A surface Hf atom (bonded to 6 O, and to N of the adsorbate; 0.8 Å below the adsorbate-free surface's top heavy atom) beside the adsorbed product of the step SiH2(NEt2)2 → SiH2(NEt2)* + NEt2* on bare monoclinic HfO2(-111) (coverage 0.76 per nm²) was studied in r²SCAN ΔSCF on r²SCAN+rVV10 geometries (remark: its lab check passed, but had no case like this; the product may have lower forms; less sure for a transition metal in a compound), where its core-level Hf 4f7/2 binding-energy shift (relative to the substrate's own line) equals -0.35 eV, its initial-state part of the Hf 4f7/2 shift (relative to the substrate's own line) equals -0.29 eV and its final-state (screening) part of the Hf 4f7/2 shift (relative to the substrate's own line) equals -0.06 eV.
an In dangling bond (backed by two As and two O) near the Al$_2$O$_3$/In-terminated InAs(001) interface (1.0 Å into the InAs from interface 1, the upper cation-terminated (001) face of InAs against Al2O3, total charge 0, reaction: In-H → bare In + H in a nearby bond) was studied in r²SCAN (remark: one path at one site in one model; the bonds that change differ from those named; HSE06 and r2SCAN have different tops; a lower spin state wasn't relaxed; not checked against measurements), where its forward barrier equals 1.46 eV and its reverse barrier equals 1.36 eV.
The etch step (*Ge)GeH2(OH) + HCl(g) → *GeH + GeH2Cl(OH)(g) (HCl breaking the last Ge-Ge back bond) on H-terminated Ge(111) (one H per surface Ge atom) (A$_{cell}$ = 1.25 nm²) was studied in r²SCAN+rVV10 (remark: its k-points omit Γ, so the gap may be too wide), where its lowest unoccupied level of the slab (after the step, with any gaseous product gone, relative to vacuum) equals -3.20 eV.
bulk ZnSe (F-43m) in which 1.56% of the selenium sites are occupied by chlorine (impurity density 3.4×10²⁰ cm⁻³) (non-SOC calculation, ordered array of neutral impurities, host at its undoped r2SCAN lattice constants) was studied in r²SCAN (remark: not checked against measurements), where its shift of the valence band edge on doping (aligned at the host's cores) equals -0.028 eV, its spectral weight kept by the valence band edge equals 96 %, its share of the valence band edge on Cl equals 0.2 %, its shift of the conduction band edge on doping (aligned at the host's cores) equals -0.056 eV, its spectral weight kept by the conduction band edge equals 99 % and its share of the conduction band edge on Cl equals 0.8 %.
the reaction NiCpN* → Ni(Cp)* + N* on Al-terminated Ni2Al3(10-11) was studied in harmonic transition-state theory on RPBE//rev-vdW-DF2, where its log10 of the forward rate constant in s⁻¹ (200 °C) equals 9.3, its log10 of the forward rate constant in s⁻¹ (300 °C) equals 10.0, its log10 of the forward rate constant in s⁻¹ (400 °C) equals 10.4 and its log10 of the backward rate constant in s⁻¹ (300 °C, per site at unit coverages) equals -6.5.
The band of the Si-O stretch of OH bonded to Si (2 modes per cell) at the reacting site before the step Hf-O-H* + GaMe3 → Hf-O-GaMe2* + CH4 (earlier: HfCl4 binds at O-H and loses Cl as HCl, then H2O replaces the grafted group's Cl with OH, releasing HCl (three times)) on α-cristobalite SiO$_2$(101) surface with 4.9 single silanol groups per nm² (1.6 nm² per periodic cell) was studied in PBEsol (remark: not checked against measurements; rough, from few k-points), where its infrared intensity (per cell, summed over both in-plane directions) equals 180 km/mol.
Ti(C$_6$H$_6$)/Ti$_5$Si$_3$(0001) with mixed Si/Ti termination was studied in rev-vdW-DF2 (remark: the program warned about an electronic state), where its work function change on adsorption (one adsorbate per 1.44 nm²) equals -0.54 eV and its highest harmonic wavenumber of the adsorbate equals 3090 cm-1.
An O atom (of a hydroxyl; neighbours In at 2.07 Å (which has 5 O), In at 2.30 Å (6 O), In at 2.47 Å (6 O); H at 1.010 Å; 1.01 Å from the defect) at interstitial H (charge +1; as a hydroxyl; nearest metals In at 2.6 Å, Zn at 2.6 Å, In at 2.6 Å, In at 2.7 Å and In at 3.2 Å) in amorphous In-Zn oxide (In:Zn = 1:1) was studied in HSE06 ΔSCF on r²SCAN geometries (remark: a learned potential made the glass; without the cell's charged background, about 0.2 eV higher per unit of positive charge), where its core-level O 1s binding-energy shift (relative to its element's mean in the defect-free film) equals 1.29 eV.
Within HSE06 on r²SCAN geometries, an In atom (bonded to 5 O; to 6 O without the defect; 2.52 Å from the defect) at an O vacancy (charge +2; the missing O was bonded to 4 In; nearest metals In at 2.4 Å, In at 2.4 Å, In at 2.5 Å, In at 2.6 Å and Zn at 3.7 Å) in amorphous ternary oxide containing indium and zinc in a mole ratio of 5 to 1 (remark: such values missed their lab check, which had only other elements; a learned potential made the glass) is found to have a quadrupole coupling C_Q of ¹¹⁵In of 311 MHz.
A Ga atom (bonded to 5 O; to 4 O without the defect; 3.15 Å from the defect) at an O vacancy holding one H (charge -1; as H on metal; the missing O was bonded to 1 In and 3 Ga; nearest metals Ga at 1.8 Å, Ga at 2.0 Å, In at 2.5 Å, Ga at 2.5 Å and Ga at 3.1 Å) in In-Ga-Zn oxide (amorphous, 1:4:1 metal atomic ratio) was studied in r²SCAN (remark: such values missed their lab check; a learned potential made the glass; metals trap two of the electrons, and in HSE06 such forms are almost never as stable as charge +1), where its quadrupole coupling C_Q of ⁷¹Ga equals 11.9 MHz and its field-gradient asymmetry η equals 0.64.
A surface Si atom (bonded to 3 Si, and to Mo of the adsorbate; 0.4 Å below the adsorbate-free surface's top heavy atom) beside reacted MoO2Cl2 (split into ClMoO2 (on Si) and Cl (on Si)) on clean (100) surface of silicon with p(2×2) ordering of buckled dimers (adsorbed at a surface density of 0.85 × 10¹⁴ per cm²) was studied in PBEsol ΔSCF on r²SCAN+rVV10 geometries (remark: its lab check passed, but had no case like this; other products may be lower), where its core-level Si 2p3/2 binding energy (from the vacuum level of the adsorbate-free surface, calibrated to one measured line) equals 104.10 eV and its core-level Si 2p3/2 binding-energy shift (relative to the substrate's own line) equals -0.24 eV.
Interstitial Ag in alpha-quartz GeO2 (space group P3121) was studied in r²SCAN with HSE06 band edges (remark: a lower state may be missing; an unsure finite-size correction), where its zero phonon line (electron capture at charge +2) equals 4.27 eV, its relaxation energy (electron capture at charge +2) equals 0.91 eV, its mean phonon energy (electron capture at charge +2) equals 60 meV, its classical barrier to nonradiative capture (electron capture at charge +2) equals 3.09 eV and its emission width at 300 K (electron capture at charge +2) equals 0.61 eV.
Within r²SCAN+rVV10, the reaction O-H* + WF6 → O-WF5* + HF (first ligand exchange) on hydroxylated ZrO$_2$(001) of the monoclinic phase, with 7.5 bridging OH groups per nm² (A$_{cell}$ = 1.07 nm²) is found to have a highest occupied level of the slab (after the step, with any gaseous product gone, relative to vacuum) of -8.01 eV, a lowest unoccupied level of the slab (after the step, with any gaseous product gone, relative to vacuum) of -4.52 eV and a change in the cell's outward dipole (after the step, with any gaseous product gone, from the surface before the step) of -0.56 e Å.
An In atom (bonded to 6 O; 3.25 Å from the defect) at interstitial H (charge -1; as a hydroxyl; nearest metals Ga at 2.3 Å, Ga at 2.5 Å, In at 2.6 Å, In at 3.1 Å and In at 3.2 Å) in In-Ga-Zn oxide (amorphous, 3:2:1 metal atomic ratio) was studied in HSE06 on r²SCAN geometries (remark: such values missed their lab check, which had only other elements; a learned potential made the glass; metals trap two of the electrons, and in HSE06 such forms are almost never as stable as charge +1; includes a lasting rearrangement of the glass), where its quadrupole coupling C_Q of ¹¹⁵In equals 261 MHz.
The band of the Si-N stretch of NH2 bonded to Si (one mode per cell) at the reacting site after the step N-H* + SiMe3Cl → N-SiMe2Cl* + CH4 on β-Si$_3$N$_4$(0001) covered with NH$_2$ (6.0 nm⁻²) and NH (6.0 nm⁻²) (1.5 nm² per periodic cell) was studied in rev-vdW-DF2 (remark: not checked against measurements; the product may have lower forms), where its infrared intensity (per cell, field normal to the surface) equals 13 km/mol.
Within rev-vdW-DF2, HF/PtSi(011) (b < a < c setting, Si-terminated) with 5.1 F/nm² preadsorbed (slab cell with a surface area of 1.58 nm²) is found to have a F-H bond length within the adsorbate of 0.94 Å.
Within rev-vdW-DF2//r²SCAN+rVV10, the removal of one surface atom as GaO(g) on bare GaAs(110) following oxygen adsorption, 8.9 × 10¹⁴ cm⁻² O added (1.35 nm² slab cell) (remark: not checked against measurements; a rebuilt layer, which a real surface needn't reach; an upper bound) is found to have a removal energy (at the easiest site found, with any ligands taken from the surface) of 5.38 eV.
Within r²SCAN on r²SCAN+rVV10 geometries, a surface Si atom (bonded to H, Si and Ge, and to C of the adsorbate; 0.1 Å above the adsorbate-free surface's top heavy atom) beside reacted C2H2 (inserted into a surface Ge-Si bond) on Si0.5Ge0.5(100)-(2×1), with one H on each dimer atom (coverage 0.82 per nm²) (remark: one random arrangement of the alloy; other products may be lower) is found to have a Bader charge of Si (ground state) of 1.44 e and a Bader charge of Si (with the core hole, counting its charge) of 0.38 e.
A Ta atom (bonded to 5 N) of intact adsorbed Ta(NMe2)5 on pristine α-Al$_2$O$_3$(0001) (adsorbed at a surface density of 0.73 × 10¹⁴ per cm²) was studied in PBEsol ΔSCF on r²SCAN+rVV10 geometries (remark: its lab check passed, but had no case like this; partly dissociated, with a bond stretched by over 18%; its calibration, in a metal, may not carry over; at best metastable, as a reacted form is lower; less sure for a transition metal in a compound), where its core-level Ta 4f7/2 binding energy (from the vacuum level of the adsorbate-free surface, calibrated to one measured line) equals 30.25 eV.
Within HSE06 on r²SCAN geometries, an In atom (neighbours O at 2.05, 2.12, 2.14, 2.28 and 2.36 Å; H at 1.99 Å; nearest metal Zn at 2.94 Å; 1.99 Å from the defect) at an O vacancy holding one H (charge 0; as H on metal; the missing O was bonded to 3 In and 1 Zn; nearest metals Zn at 1.8 Å, In at 2.2 Å, In at 2.4 Å, In at 2.4 Å and Ga at 3.7 Å) in amorphous InGaZnO$_4$ (remark: a learned potential made the glass; it may ionize in a larger cell; this form is never the stable one in HSE06) is found to have a net s spin on the atom (in its PAW sphere) of 0.021 electrons, a net p spin on the atom (in its PAW sphere) of 0.018 electrons and a net d spin on the atom (in its PAW sphere) of 0.005 electrons.
Nitrogen at an interstitial site paired with titanium incorporated on the silicon sublattice in 4H-SiC (space group P6$_3$mc) (4H polytype, charge 0, spin 1/2, on the quasi-cubic site of Si, about Cs symmetry, nucleus: Ti with 1 N at 1.92 Å and 4 C at 2.01 to 2.06 Å, part of the defect, 1.92 Å from the atom with the most spin) was studied in r²SCAN on HSE06 geometries (remark: transition-metal guests' couplings missed their lab check; in a test radical the isotropic part was over 25% off the all-electron value), where its isotropic ⁴⁷Ti hyperfine coupling a equals 4.08 MHz and its axial ⁴⁷Ti hyperfine coupling b (A∥ = a + 2b) equals 0.62 MHz.
An O atom (of a hydroxyl; neighbours In at 2.17 Å (which has 6 O), In at 2.18 Å (6 O); H at 0.979 Å; 0.98 Å from the defect) at interstitial H (charge -1; as a hydroxyl; nearest metals Ga at 2.6 Å, Ga at 2.7 Å, In at 2.7 Å, In at 2.8 Å and In at 3.2 Å) in In-Ga-Zn oxide (amorphous, 3:1:1 metal atomic ratio) was studied in r²SCAN ΔSCF (remark: a learned potential made the glass; metals trap two of the electrons, and in HSE06 such forms are almost never as stable as charge +1; without the cell's charged background, about 0.2 eV higher per unit of positive charge), where its core-level O 1s binding-energy shift (relative to its element's mean in the defect-free film) equals 0.32 eV.
Within HSE06, an O monovacancy near the interface of Al$_2$O$_3$-capped, As-terminated In$_{0.5}$Ga$_{0.5}$As(001) (1.8 Å into the amorphous Al$_2$O$_3$ from interface 1, the upper (001) face of In$_{0.5}$Ga$_{0.5}$As terminated in arsenic, at a site bonded to 4 aluminum atoms) (remark: one site in one model) is found to have a net spin moment (charge state 0) of 0.00 μB and a shortest distance across the vacancy, Al-Al (charge state 0) of 2.56 Å.
Cadmium incorporated on the hafnium sublattice in HfSiO$_4$ (space group I4$_1$/amd) was studied in HSE06 (remark: this charge state isn't settled), where its distance from the Cd atom to its nearest neighbour, O (charge +2) equals 2.05 Å, its displacement of the Cd atom from the lattice site (charge +2) equals 0.35 Å, its distance from the Cd atom to its nearest neighbour, O (charge 0) equals 2.14 Å, its displacement of the Cd atom from the lattice site (charge 0) equals 0.24 Å, its distance from the Cd atom to its nearest neighbour, O (charge -2) equals 2.21 Å and its displacement of the Cd atom from the lattice site (charge -2) equals 0.00 Å.
Chlorine at an interstitial site in rhombohedral LaAlO$_3$ (space group R$\bar{3}$c) was studied in r²SCAN with HSE06 band edges (remark: a lower state may be missing; not converged with the cell's size; the guest may have taken a host atom's site; such peaks were too low in GaN), where its emission peak if radiative (hole capture at charge -1) equals 1.13 eV.
Yttrium incorporated on the aluminum sublattice paired with titanium incorporated on the aluminum sublattice in 2H-AlN (charge -1, spin 1, about Cs symmetry, nucleus: Al with 4 N at 1.89 to 1.92 Å, 2.85 Å from the atom with the most spin) was studied in HSE06, where its quadrupole coupling eQVzz/h of ²⁷Al equals -1.57 MHz, its field-gradient asymmetry η equals 0.71, its net spin on the atom (in its Voronoi cell) equals 0.032 electrons, its net s spin on the atom (in its PAW sphere) equals 0.001 electrons, its net p spin on the atom (in its PAW sphere) equals 0.002 electrons and its net d spin on the atom (in its PAW sphere) equals 0.006 electrons.
Vanadium incorporated on the zinc sublattice in cubic ZnS was studied in DD-RSH-CAM, where its distance from the V atom to its nearest neighbour, S (charge +1) equals 2.31 Å, its displacement of the V atom from the lattice site (charge +1) equals 0.04 Å, its distance from the V atom to its nearest neighbour, S (charge 0) equals 2.39 Å and its displacement of the V atom from the lattice site (charge 0) equals 0.12 Å.
Within r²SCAN, a Ga atom (bonded to 4 O; 3.96 Å from the defect) at an O vacancy (charge 0; the missing O was bonded to 2 Ga and 1 Zn; nearest metals Ga at 1.5 Å, Ga at 1.6 Å, Zn at 2.4 Å, Zn at 3.1 Å and Ga at 3.2 Å) in amorphous ternary oxide containing gallium and zinc in a mole ratio of 2 to 1 (remark: not checked against measurements; a learned potential made the glass; with the core hole its sign may differ) is found to have an initial-state Ga 1s binding-energy shift (relative to its element's mean in the defect-free film) of 0.25 eV and an initial-state Ga 1s binding-energy shift (relative to the same atom without the defect) of -0.02 eV.
interstitial H near the interfaces of the Si(001)/SiO$_2$/ZrO$_2$ stack (2.4 Å into amorphous ZrO$_2$ from interface 2, the first SiO$_2$/ZrO$_2$ interface, bonded to 1 O at charge +1 and to 2 Zr at charge -1) was studied in HSE06 (remark: one site in one model; not converged with the cell's size; this method missed its lab check), where its transition level above valence band of Si (+1/-1) equals 0.73 eV, its transition level below conduction band of Si (+1/-1) equals 0.40 eV, its transition level above valence band of amorphous SiO2 (+1/-1) equals 4.19 eV, its transition level below conduction band of amorphous SiO2 (+1/-1) equals 3.28 eV, its transition level above valence band of amorphous ZrO2 (+1/-1) equals 3.86 eV and its transition level below conduction band of amorphous ZrO2 (+1/-1) equals 1.21 eV.
Within r²SCAN on HSE06 geometries, interstitial oxygen paired with hafnium incorporated on the lanthanum sublattice in hexagonal La$_2$O$_3$ (space group P$\bar{3}$m1) (charge 0, spin 1/2, about Cs symmetry, nucleus: O with 1 Hf at 2.02 Å, 1 O at 2.13 Å and 2 La at 2.47 Å, part of the defect, 2.13 Å from the atom with the most spin) (remark: this charge is never the stable one) is found to have a quadrupole coupling eQVzz/h of ¹⁷O of -7.74 MHz and a net spin on the atom (in its Voronoi cell) of 0.455 electrons.
Within dielectric-dependent r²SCAN hybrid on r²SCAN geometries, interstitial Li at the Ga core of the Lomer edge dislocation in GaP (space group F-43m) (Burgers vector 1/2⟨110⟩, line along ⟨110⟩, glide plane (001), core structure: 5/7 ring, one defect per 15.4 Å of line) (remark: the same calculation in r2SCAN missed its lab check in Si; includes the potential of a charged line, which depends on the cell; the crystal between the cell's cores is strongly sheared) is found to have a binding energy to the dislocation (positive if they attract, charge +1) of 0.87 eV.
Within optB88-vdW on rev-vdW-DF2 geometries, an ordered monolayer of the alcohol C8H18O (R-OH → RO* + ½ H2, R = octyl) on bare (110) surface of RuAl (grafting density 3.19 molecules/nm², 2 per simulation cell) (remark: this kind of calculation missed its lab check; r2SCAN+rVV10's magnetism here may be an artefact; such changes were mostly too negative; noisy by about 0.05 eV) is found to have a change in work function on coating of -1.51 eV.